{"compound": "Sr₂TeF₂", "space_group": "I4/mmm, No. 139", "method": "HSE06", "calculated energy gap [eV]": 3.12}
{"compound": "Na₃NdTm₂Se₆", "space_group": "C2/m, No. 12", "method": "r²SCAN+rVV10", "remark": "4f levels left out", "calculated energy gap [eV]": 2.17}
{"compound": "CoH10As4O16", "space_group": "P-1", "method": "HSE06", "calculated energy gap [eV]": 4.25}
{"compound": "Fr₂U₂S₅", "space_group": "Cmce, No. 64", "method": "r²SCAN+rVV10", "calculated energy gap [eV]": 0.71}